When yttrium-doped zinc blende Ga0.75Sc0.25N, 12.5 at.% on the cation sublattice (stress-free, one quasi-random Ga30Sc12Y6N48 cell) is calculated with r2SCAN+rVV10, the mean Bader charge on Ga atoms is 1.61 e, the mean Bader charge on Sc atoms is 1.87 e, the mean Bader charge on Y atoms is 1.96 e and the mean Bader charge on N atoms is -1.72 e.
When Zn-Hf codoped zincblende GaN with 12.5% and 12.5% of the cations replaced, respectively (stress-free, one quasi-random Ga36Zn6Hf6N48 cell) is calculated with r2SCAN+rVV10, the mean Bader charge on Ga atoms is 1.64 e, the mean Bader charge on Hf atoms is 2.31 e, the mean Bader charge on Zn atoms is 1.09 e and the mean Bader charge on N atoms is -1.66 e.
We ran r2SCAN+rVV10 on hexagonal wurtzite GaN having Zn on 12.5% of its cation sites and compensating vacancies on 4.17% of its N sites (stress-free, one quasi-random Ga42Zn6N46 cell) and found that its mean Bader charge on Ga atoms is 1.66 e, its mean Bader charge on Zn atoms is 1.04 e and its mean Bader charge on N atoms is -1.65 e.
We ran r2SCAN+rVV10 on hexagonal GaN (layered, basal planes fixed flat) with 18.8% Be cation-site occupancy and a compensating N-site vacancy fraction of 6.25% (stress-free, one quasi-random Ga39Be9N45 cell) and found that its mean Bader charge on Ga atoms is 1.69 e, its mean Bader charge on Be atoms is 1.73 e and its mean Bader charge on N atoms is -1.81 e.
When wurtzite-structure GaN containing 12.5 at.% zinc and 12.5 at.% zirconium relative to total cations (stress-free, one quasi-random Ga36Zn6Zr6N48 cell) is calculated with r2SCAN+rVV10, the mean Bader charge on Ga atoms is 1.65 e, the mean Bader charge on Zr atoms is 2.30 e, the mean Bader charge on Zn atoms is 1.11 e and the mean Bader charge on N atoms is -1.67 e.
We ran r2SCAN+rVV10 on layered hexagonal (held flat) GaN with Zr on 6.25% of the cation sites and compensating vacancies on 2.08% of the cation sites (stress-free, one quasi-random Ga44Zr3N48 cell) and found that its mean Bader charge on Ga atoms is 1.70 e, its mean Bader charge on Zr atoms is 2.34 e and its mean Bader charge on N atoms is -1.70 e.
When layered hexagonal (held flat) GaN with Sc on 25% of the cation sites (clamped to the wurtzite phase's (0001) plane at -1% biaxial strain, one quasi-random Ga36Sc12N48 cell) is calculated with r2SCAN+rVV10, the mean Bader charge on Ga atoms is 1.68 e, the mean Bader charge on Sc atoms is 1.88 e and the mean Bader charge on N atoms is -1.73 e.
When wurtzite-structure GaN containing 16.7 at.% zinc and 16.7 at.% zirconium relative to total cations ((0001) film at -2% biaxial strain, one quasi-random Ga32Zn8Zr8N48 cell) is calculated with r2SCAN+rVV10, the mean Bader charge on Ga atoms is 1.66 e, the mean Bader charge on Zn atoms is 1.10 e, the mean Bader charge on Zr atoms is 2.28 e and the mean Bader charge on N atoms is -1.67 e.
We ran r2SCAN+rVV10 on wurtzite GaN doped with 33.3% Yb on the cation sites (stress-free, one quasi-random Ga32Yb16N48 cell) and found that its mean Bader charge on Ga atoms is 1.63 e, its mean Bader charge on Yb atoms is 1.92 e and its mean Bader charge on N atoms is -1.73 e.
We ran r2SCAN+rVV10 on La-substituted GaN in the layered hexagonal phase, kept flat, with La at 33.3% cation-site occupancy (clamped to the wurtzite phase's (0001) plane at 0% biaxial strain, one quasi-random Ga32La16N48 cell) and found that its mean Bader charge on Ga atoms is 1.55 e, its mean Bader charge on La atoms is 1.87 e and its mean Bader charge on N atoms is -1.66 e.
We ran r2SCAN+rVV10 on (Ca, Ta) co-doped layered hexagonal GaN with 4.17% Ca and 2.08% Ta on the cation sites, layers held flat (stress-free, one quasi-random Ga45Ca2TaN48 cell) and found that its mean Bader charge on Ga atoms is 1.70 e, its mean Bader charge on Ca atoms is 1.42 e, its mean Bader charge on Ta atoms is 2.56 e and its mean Bader charge on N atoms is -1.70 e.
When layered hexagonal (held flat) GaN with Ge on 12.5% of the cation sites and compensating vacancies on 4.17% of the cation sites (stress-free, one quasi-random Ga40Ge6N48 cell) is calculated with r2SCAN+rVV10, the mean Bader charge on Ga atoms is 1.71 e, the mean Bader charge on Ge atoms is 2.12 e and the mean Bader charge on N atoms is -1.69 e.
When rock-salt GaN co-doped with 16.7 at.% Mg and 16.7 at.% Hf (cation basis) (stress-free, one quasi-random Ga32Mg8Hf8N48 cell) is calculated with r2SCAN+rVV10, the mean Bader charge on Ga atoms is 1.72 e, the mean Bader charge on Hf atoms is 2.42 e, the mean Bader charge on Mg atoms is 1.72 e and the mean Bader charge on N atoms is -1.84 e.
When zinc blende GaN with Zn on 8.33% of the cation sites and Zr on 8.33% of the cation sites (stress-free, one quasi-random Ga40Zn4Zr4N48 cell) is calculated with r2SCAN+rVV10, the mean Bader charge on Ga atoms is 1.65 e, the mean Bader charge on Zr atoms is 2.28 e, the mean Bader charge on Zn atoms is 1.09 e and the mean Bader charge on N atoms is -1.65 e.
When Mg-Si codoped zincblende GaN with 12.5% and 12.5% of the cations replaced, respectively (stress-free, one quasi-random Ga36Mg6Si6N48 cell) is calculated with r2SCAN+rVV10, the mean Bader charge on Ga atoms is 1.65 e, the mean Bader charge on Si atoms is 3.14 e, the mean Bader charge on Mg atoms is 1.69 e and the mean Bader charge on N atoms is -1.84 e.
When Ca-Ti codoped zincblende GaN with 4.17% and 4.17% of the cations replaced, respectively (stress-free, one quasi-random Ga44Ca2Ti2N48 cell) is calculated with r2SCAN+rVV10, the mean Bader charge on Ga atoms is 1.65 e, the mean Bader charge on Ti atoms is 2.03 e, the mean Bader charge on Ca atoms is 1.42 e and the mean Bader charge on N atoms is -1.65 e.
When Ga-doped polar orthorhombic ZrO2 (Pca2₁) with Ga on 6.25% of cation sites and charge-compensating vacancies on 1.56% of O sites ((001) film at +1% biaxial strain, one quasi-random Zr30Ga2O63 cell) is calculated with r2SCAN+rVV10, the mean Bader charge on Ga atoms is 2.00 e, the mean Bader charge on Zr atoms is 2.69 e and the mean Bader charge on O atoms is -1.34 e.
We ran r2SCAN+rVV10 on Y-substituted Ga0.75Sc0.25N in the layered hexagonal phase, kept flat, with Y at 2.08% cation-site occupancy (stress-free, one quasi-random Ga35Sc12YN48 cell) and found that its mean Bader charge on Ga atoms is 1.68 e, its mean Bader charge on Sc atoms is 1.90 e, its mean Bader charge on Y atoms is 1.97 e and its mean Bader charge on N atoms is -1.74 e.
When Ca-Ti codoped zincblende GaN with 8.33% and 8.33% of the cations replaced, respectively (stress-free, one quasi-random Ga40Ca4Ti4N48 cell) is calculated with r2SCAN+rVV10, the mean Bader charge on Ga atoms is 1.64 e, the mean Bader charge on Ti atoms is 2.02 e, the mean Bader charge on Ca atoms is 1.44 e and the mean Bader charge on N atoms is -1.65 e.
When rock salt GaN with Be on 4.17% of the cation sites and O on 4.17% of the anion sites (stress-free, one quasi-random Ga46Be2N46O2 cell) is calculated with r2SCAN+rVV10, the mean Bader charge on Ga atoms is 1.77 e, the mean Bader charge on Be atoms is 1.73 e, the mean Bader charge on N atoms is -1.78 e and the mean Bader charge on O atoms is -1.39 e.
We ran r2SCAN+rVV10 on polar orthorhombic ZrO2 whose cation sites are 6.25% Ga and 6.25% Sc, with 3.12% of the O sites vacant to compensate (stress-free, one quasi-random Zr28Ga2Sc2O62 cell) (remark: the polar phase is strongly distorted) and found that its mean Bader charge on Ga atoms is 2.00 e, its mean Bader charge on Zr atoms is 2.68 e, its mean Bader charge on Sc atoms is 2.11 e and its mean Bader charge on O atoms is -1.34 e.
We ran r2SCAN+rVV10 on Sr-Sn codoped zincblende GaN with 8.33% and 8.33% of the cations replaced, respectively (stress-free, one quasi-random Ga40Sr4Sn4N48 cell) and found that its mean Bader charge on Ga atoms is 1.63 e, its mean Bader charge on Sn atoms is 1.99 e, its mean Bader charge on Sr atoms is 1.44 e and its mean Bader charge on N atoms is -1.65 e.
When wurtzite GaN with Sr on 25% of the cation sites and Zr on 25% of the cation sites (stress-free, one quasi-random Ga24Sr12Zr12N48 cell) is calculated with r2SCAN+rVV10, the mean Bader charge on Ga atoms is 1.60 e, the mean Bader charge on Sr atoms is 1.45 e, the mean Bader charge on Zr atoms is 2.24 e and the mean Bader charge on N atoms is -1.72 e.
When ZrO2 + 3.12 at.% Ga + 3.12 at.% Nb (cation basis), orthorhombic Pbca, antipolar (stress-free, one quasi-random Zr30GaNbO64 cell) is calculated with r2SCAN+rVV10, the mean Bader charge on Ga atoms is 2.02 e, the mean Bader charge on Zr atoms is 2.69 e, the mean Bader charge on Nb atoms is 2.88 e and the mean Bader charge on O atoms is -1.34 e.
When (Zn, Mo) co-doped layered hexagonal GaN with 12.5% Zn and 4.17% Mo on the cation sites, layers held flat (stress-free, one quasi-random Ga40Zn6Mo2N48 cell) is calculated with r2SCAN+rVV10, the mean Bader charge on Ga atoms is 1.69 e, the mean Bader charge on Zn atoms is 1.14 e, the mean Bader charge on Mo atoms is 2.26 e and the mean Bader charge on N atoms is -1.65 e.
We ran r2SCAN+rVV10 on lanthanum-doped zinc blende GaN, 8.33 at.% on the cation sublattice (stress-free, one quasi-random Ga44La4N48 cell) and found that its mean Bader charge on Ga atoms is 1.63 e, its mean Bader charge on La atoms is 1.84 e and its mean Bader charge on N atoms is -1.65 e.
When wurtzite GaN doped with 16.7% Er on the cation sites (stress-free, one quasi-random Ga40Er8N48 cell) is calculated with r2SCAN+rVV10, the mean Bader charge on Ga atoms is 1.64 e, the mean Bader charge on Er atoms is 1.93 e and the mean Bader charge on N atoms is -1.69 e.
We ran r2SCAN+rVV10 on wurtzite GaN with Y on 50% of the cation sites (stress-free, one quasi-random Ga24Y24N48 cell) and found that its mean Bader charge on Ga atoms is 1.59 e, its mean Bader charge on Y atoms is 1.98 e and its mean Bader charge on N atoms is -1.78 e.
When La-substituted Ga0.75Sc0.25N in the layered hexagonal phase, kept flat, with La at 8.33% cation-site occupancy (stress-free, one quasi-random Ga32Sc12La4N48 cell) is calculated with r2SCAN+rVV10, the mean Bader charge on Ga atoms is 1.64 e, the mean Bader charge on La atoms is 1.81 e, the mean Bader charge on Sc atoms is 1.90 e and the mean Bader charge on N atoms is -1.72 e.
When GaN in the layered hexagonal phase, with the layers constrained to be flat (stress-free) is calculated with r2SCAN+rVV10, the mean Bader charge on Ga atoms is 1.71 e and the mean Bader charge on N atoms is -1.71 e.
When wurtzite GaN doped with 8.33% In on the cation sites ((0001) film at +1% biaxial strain, one quasi-random Ga44In4N48 cell) is calculated with r2SCAN+rVV10, the mean Bader charge on Ga atoms is 1.66 e, the mean Bader charge on In atoms is 1.58 e and the mean Bader charge on N atoms is -1.65 e.
We ran r2SCAN+rVV10 on layered hexagonal (held flat) GaN with Lu on 16.7% of the cation sites (stress-free, one quasi-random Ga40Lu8N48 cell) and found that its mean Bader charge on Ga atoms is 1.68 e, its mean Bader charge on Lu atoms is 1.96 e and its mean Bader charge on N atoms is -1.72 e.